DFT results

Task: estimate the DFT (r2SCAN) result for a neutral C vacancy (VC) in C in Fd-3m, no. 227 (vs. pure elements, 54 atoms/cell).
Answer: E_f 6.4 eV
In experiments on C (graphite, P63/mmc), the vacancy formation energy is 7 eV (for C).

Q: What does DFT (LDA) give for a neutral Ge monovacancy (VGe) (site 2 of 3) in ordered Ge0.375Si0.625 in Cm, no. 8 (Ge-rich environment, 32 atoms per supercell) (remark: doubtful: it includes the strain energy of another functional's geometry)?
A: The E_f is 3.5 eV.

Q: What does PET-OMat-S (machine-learned potential) give for a neutral C monovacancy (VC) in C1 Hf3 N2 in P-3m1, no. 164 (vs. pure elements, 24 atoms/cell)?
A: The E_f is 2.1 eV.

Task: estimate the DFT-PBEsol result for a neutral Ge monovacancy (VGe) in Cr3 Ge1 in Pm-3n, no. 223 (Cr-rich environment, 32 atoms per supercell).
Answer: E_f 2.7 eV

Q: What does PET-MAD-S 1.6 (machine-learned potential) give for a neutral C monovacancy (VC) (site 3 of 4) in C3 Ta2 Zr1 in P-3m1, no. 164 (vs. pure elements, 36 atoms/cell)?
A: The E_f is 1.4 eV.

Q: What does PET-OMAD-S (machine-learned potential) give for a neutral S monovacancy (VS) (site 2 of 4) in S4 Se1 Te1 Zn6 in P3m1, no. 156 (vs. pure elements, 36 atoms/cell)?
A: The E_f is 3.7 eV.

Q: What does DFT-PBEsol give for a neutral In-on-Cd antisite in spinel CdIn2O4 in Fd-3m (28-atom cell, from the pure elements)?
A: The E_f is -0.4 eV.

Q: What does DFT-PBE give for a neutral Ge monovacancy (VGe) (site 2 of 6) in Ge6 Si1 in C2/m, no. 12 (Si-rich environment, 42 atoms per supercell) (remark: doubtful)?
A: The E_f is 2.3 eV.

Task: estimate the PET-OMat-S (machine-learned potential) result for neutral antisite Nb on the Ti sublattice (NbTi) in Al9 Nb1 Ti2 in C2/m, no. 12 (vs. pure elements, 36 atoms/cell).
Answer: E_f -0.1 eV

Task: estimate the PBE+D3 result for neutral antisite K on the Cs sublattice (KCs) in ordered Cs0.25K0.75Cl in Pm-3m, no. 221 (vs. pure elements, 32 atoms/cell).
Answer: E_f -0.3 eV

Task: estimate the DFT-PBEsol result for a neutral Mg monovacancy (VMg) in C15b MgCu4Sn (vs. pure elements, 24 atoms/cell).
Answer: E_f 1.8 eV

Task: estimate the DFT (LDA) result for a neutral S monovacancy (v_{S}) (site 4 of 7) in Mo3 S7 Se1 V1 in Cm, no. 8 (vs. pure elements, 24 atoms/cell) (remark: doubtful: it includes the strain energy of another functional's geometry).
Answer: E_f 3.6 eV

Task: estimate the revTPSS result for a neutral Al monovacancy (VAl) in Al2 B2 O7 Sr1 in R32, no. 155 (vs. pure elements, 36 atoms/cell) (remark: doubtful: it includes the strain energy of another functional's geometry).
Answer: E_f 12.5 eV

Q: What does TPSS give for neutral antisite Ag on the Mg sublattice (AgMg) in Ag1 Mg1 Sb1 in I-4m2, no. 119 (+1.2% biaxial (001) strain, 24-atom supercell, elemental reference states) (remark: doubtful: it includes the strain energy of another functional's geometry)?
A: The E_f is 0.9 eV.

Q: What does DFT (LDA) give for a neutral C vacancy (site 5 of 6) in MoSi2C3 in P3m1 (48-atom cell, from the pure elements) (remark: doubtful: it includes the strain energy of another functional's geometry)?
A: The E_f is 0.5 eV.

Task: estimate the PBE+D3(BJ) result for neutral antisite S on the Mo sublattice (SMo) (site 2 of 2) in Mo2 Re1 S8 Ti1 in Pmm2, no. 25 (vs. pure elements, 24 atoms/cell).
Answer: E_f 4.3 eV

Q: What does MACE-MPA-0 (machine-learned potential) give for a neutral Si vacancy (site 6 of 8) in SnGe3Si8 in P3m1 (36-atom cell, from the pure elements)?
A: The E_f is 2.1 eV.

Q: What does DFT (LDA) give for a neutral H interstitial in Mg3ZnO4 in P4/mmm (under +1.6% of biaxial strain in the (001) plane, 32-atom cell, from the pure elements) (remark: doubtful: it includes the strain energy of another functional's geometry)?
A: The E_f is 2.2 eV.

Q: What does PET-OMat-S (machine-learned potential) give for neutral antisite Se on the Te sublattice (SeTe) (site 1 of 2) in Ge4 S1 Se1 Te2 in Pm, no. 6 (-1.5% biaxial strain in the (010) plane of the ordered structure, 32-atom supercell, referenced to the pure elements)?
A: The E_f is -0.4 eV.

Q: What does DFT-PBE give for a neutral Y monovacancy (VY) in In1 N2 Y1 in R-3m, no. 166 (vs. pure elements, 28 atoms/cell) (remark: doubtful: it includes the strain energy of another functional's geometry)?
A: The E_f is 8.2 eV.

Q: What does revTPSS give for a neutral B monovacancy (VB) in wurtzite BN (N-rich environment, 48 atoms per supercell) (remark: doubtful: it includes the strain energy of another functional's geometry)?
A: The E_f is 5.6 eV.

Task: estimate the MACE-MPA-0 (machine-learned potential) result for neutral antisite N on the Al sublattice (NAl) (site 2 of 2) in Al2 Ga1 N3 in Cmc21, no. 36 (vs. pure elements, 24 atoms/cell).
Answer: E_f 9.1 eV

Q: What does DFT-PBEsol give for a neutral Zr monovacancy (VZr) in ordered Hf0.5Zr0.5O2 in P-4m2, no. 115 (vs. pure elements, 24 atoms/cell) (remark: doubtful: it includes the strain energy of another functional's geometry)?
A: The E_f is 16.7 eV.

Task: estimate the r2SCAN+rVV10 result for neutral antisite S on the Se sublattice (SSe) in Pb4 S1 Se1 Te2 in Pmm2, no. 25 (vs. pure elements, 32 atoms/cell) (remark: doubtful: it includes the strain energy of another functional's geometry).
Answer: E_f 0.0 eV